compound & symmetry & functional & theoretical band gap Eg [eV] \\
\hline
tungsten nitride (WN2) & P-6m2 & HSE06 & 1.66 \\